When orthorhombic La$_{3}$B$_{4}$ (space group Immm) is calculated with r2SCAN, the states at the Fermi level is 0.53 per eV per atom. We ran r2SCAN on CoCu5 (space group C2/m) and found that its nearest neighbours (Co–Co) is 2.51 Å and its nearest neighbours (Cu–Cu) is 2.51 Å. We ran r2SCAN+rVV10 on Rb2NaCu2Br6 (space group C2/m) and found that its net magnetic moment is 0.09 μB per atom. When monoclinic CuPdF$_{4}$ (space group P2$_{1}$/c) is calculated with r2SCAN+U, the magnetisation is 0.15 T. We ran r2SCAN+rVV10 on rhombohedral BiNi$_{2}$Te$_{2}$ (space group R$\bar{3}$m) and found that its wavelength (dip in reflectance) is 600 nm and its reflectance (dip in reflectance) is 56 %. When NaGeNbO5 (space group C2/c) is calculated with r2SCAN shifted to the HSE06 gap, the refractive index at long wavelengths is 1.95, the electronic permittivity is 3.80, the refractive index at 589 nm is 2.00, the birefringence at long wavelengths is 0.124, the birefringence at 589 nm is 0.145 and the Abbe number is 26. When monoclinic MgRh (space group C2/m) is calculated with r2SCAN, the reflectance (450 nm) is 61 %, the reflectance (550 nm) is 65 %, the reflectance (633 nm) is 62 % and the reflectance (650 nm) is 61 %. We ran r2SCAN+rVV10 on monoclinic Y$_{6}$Sn$_{2}$TeSe$_{3}$ (space group C2/m) and found that its electrons per atom (filled shells, Te 5s) is 1.6, its band centre from the Fermi level (filled shells, Te 5s) is -12.67 eV, its electrons per atom (filled shells, Te 5p) is 4.5, its band centre from the Fermi level (filled shells, Te 5p) is -4.28 eV, its electrons per atom (filled shells, Se 4p) is 4.6 and its band centre from the Fermi level (filled shells, Se 4p) is -4.85 eV. When tetragonal TaAs (space group I4$_{1}$md) is calculated with r2SCAN, the absorption of a small sphere in water (400 to 700 nm) is 10 μm²/μm³ and the absorption of a small sphere in water (700 to 1350 nm) is 4.1 μm²/μm³. We ran r2SCAN on tetragonal Sr$_{2}$RhO$_{4}$ (space group I4$_{1}$/acd) and found that its elastic constant (C11) is 196 GPa, its elastic constant (C12) is 98.6 GPa, its elastic constant (C13) is 91.3 GPa, its elastic constant (C33) is 229 GPa, its elastic constant (C44) is 49.7 GPa and its elastic constant (C66) is 86.7 GPa. We ran r2SCAN shifted to the HSE06 gap on triclinic Y$_{6}$AgGe$_{2}$S$_{14}$ (space group P1) and found that its refractive index at 589 nm (at 19° from b) is 2.67, its refractive index at 589 nm (at 23° from c) is 2.71 and its refractive index at 589 nm (at 19° from a) is 2.81. We ran r2SCAN on hexagonal Nb$_{4}$AuC$_{2}$Se (space group P$\bar{6}$m2) and found that its absorption of a small sphere in water (400 to 700 nm) is 14 μm²/μm³ and its absorption of a small sphere in water (700 to 1350 nm) is 4.3 μm²/μm³. When orthorhombic OsOF$_{5}$ (space group Pnma) is calculated with HSE06, the calculated band gap is 2.75 eV. We ran r2SCAN on hexagonal Sc$_{3}$PdGa$_{3}$Ge$_{2}$ (space group P$\bar{6}$2m) and found that its shear modulus is 43.8 GPa, its Young's modulus is 115 GPa, its Poisson ratio is 0.31, its density is 6.31 g/cm³, its hydrostatic bulk modulus is 102 GPa and its universal anisotropy index is 1.6. We ran r2SCAN on monoclinic Sc$_{2}$Cr$_{4}$Ge$_{3}$C$_{3}$ (space group C2/c) and found that its electrons per atom (filled shells, Sc 3d) is 1.9, its electrons per atom (filled shells, Cr 3d) is 5.0, its band centre from the Fermi level (filled shells, Cr 3d) is -2.59 eV, its electrons per atom (filled shells, Ge 4s) is 1.4, its band centre from the Fermi level (filled shells, Ge 4s) is -8.99 eV and its electrons per atom (filled shells, Ge 4p) is 2.9. We ran r2SCAN on tetragonal Sr$_{2}$PdIn$_{8}$ (space group P4/mmm) and found that its field gradient Vzz (Sr) is 0.55 ×10²¹ V/m², its field gradient's asymmetry (Sr) is 0.00, its quadrupole coupling size (Sr) is 4.07 MHz, its highest NQR line (Sr) is 0.678 MHz, its field gradient Vzz (Pd) is -1.21 ×10²¹ V/m² and its field gradient's asymmetry (Pd) is 0.00. When monoclinic ordered Hf$_{0.5}$Zr$_{0.5}$Se$_{2}$ (space group C2/m) is calculated with r2SCAN+rVV10, the bulk modulus is 33 GPa. We ran r2SCAN on orthorhombic Zn$_{9}$In$_{3}$Ga$_{2}$ (space group Immm) and found that its electrons per atom (filled shells, Ga 4s) is 1.6, its band centre from the Fermi level (filled shells, Ga 4s) is -6.27 eV, its electrons per atom (filled shells, Ga 4p) is 2.9 and its band centre from the Fermi level (filled shells, Ga 4p) is -3.71 eV. When tetragonal MgZr$_{4}$Pd (space group P4/mmm) is calculated with r2SCAN, the absorption of a small sphere in water (400 to 700 nm) is 15 μm²/μm³ and the absorption of a small sphere in water (700 to 1350 nm) is 4.0 μm²/μm³. We ran r2SCAN on BeSiAsP (space group Cc) and found that its field gradient Vzz (As) is -17.0 ×10²¹ V/m², its field gradient's asymmetry (As) is 0.70, its quadrupole coupling size (As) is 128 MHz, its highest NQR line (As) is 69.1 MHz, its field gradient Vzz (P) is -6.68 ×10²¹ V/m² and its field gradient's asymmetry (P) is 0.81. When tetragonal Mg$_{5}$Ir$_{2}$AgIn$_{2}$ (space group P4/mbm) is calculated with r2SCAN, the colour CIELAB (L*) is 83, the colour CIELAB (a*) is -1, the colour CIELAB (b*) is 5 and the colour CIELAB (C*) is 5. We ran r2SCAN on tetragonal K$_{2}$PdF$_{5}$ (space group P4/mmm) and found that its electron density of states mass is 9.5 m_e, its effective density of conduction states at 300 K is 7.4e+20 per cm³, its distance to the next conduction band of its spin is 0.00 eV, its hole mass is 0.49 m_e, its hole density of states mass is 4.4 m_e and its effective density of valence states at 300 K is 2.3e+20 per cm³. When monoclinic KUO(PO$_{4}$) (space group C2/c) is calculated with HSE06, the sizes of the largest moments within atomic spheres (U) is 1.62 μB. When triclinic C$_{4}$H$_{20}$Cl$_{4}$CoN$_{2}$O$_{4}$ (space group P$\bar{1}$) is calculated with r2SCAN+U+rVV10, the field gradient Vzz (N) is 1.62 ×10²¹ V/m², the field gradient's asymmetry (N) is 0.67, the quadrupole coupling size (N) is 0.803 MHz, the highest NQR line (N) is 0.737 MHz, the field gradient Vzz (Co) is -11.1 ×10²¹ V/m² and the field gradient's asymmetry (Co) is 0.63. When triclinic Na$_{3}$Ni$_{3}$AsO$_{8}$ (space group P$\bar{1}$) is calculated with r2SCAN+U, the net magnetic moment is 0.27 μB per atom. We ran r2SCAN+rVV10 on monoclinic Tl$_{3}$Cr$_{2}$PaSe$_{6}$ (space group C2/m) and found that its plasma frequency is 1.49 eV, its rms Fermi velocity is 2.12 ×10⁵ m/s, its resistivity times mean free path is 50.6 ×10⁻¹⁶ Ω m², its lowest plasma frequency is 1.38 eV, its highest plasma frequency is 1.66 eV and its resistivity times mean free path along best axis is 42.5 ×10⁻¹⁶ Ω m². When tetragonal NbMnNi$_{6}$ (space group P4/mmm) is calculated with r2SCAN, the mean Bader basin volume (Nb) is 12.0 Å³, the mean Bader basin volume (Mn) is 10.3 Å³ and the mean Bader basin volume (Ni) is 11.8 Å³. When triclinic YAl$_{6}$Si$_{18}$O$_{2}$N$_{30}$ (space group P1) is calculated with r2SCAN, the electrons per atom (filled shells, O 2p) is 5.1, the band centre from the valence band top (filled shells, O 2p) is -5.69 eV, the electrons per atom (filled shells, N 2p) is 4.6 and the band centre from the valence band top (filled shells, N 2p) is -3.60 eV. We ran r2SCAN on B13N2 (space group R-3m) and found that its mean Bader basin volume (B) is 6.4 Å³ and its mean Bader basin volume (N) is 12.0 Å³. We ran r2SCAN on PrPm5N6 (space group C2/m) and found that its volume is 16.8 Å³ per atom. We ran r2SCAN+U on cubic LaCu$_{3}$Mn$_{4}$O$_{12}$ (space group Im$\bar{3}$) and found that its volume is 9.8 Å³ per atom. We ran r2SCAN+rVV10 on rhombohedral Sn$_{2}$Ge$_{4}$Te$_{7}$ (space group R$\bar{3}$m) and found that its nearest neighbours (Ge–Te) is 2.79 Å and its nearest neighbours (Sn–Te) is 2.99 Å.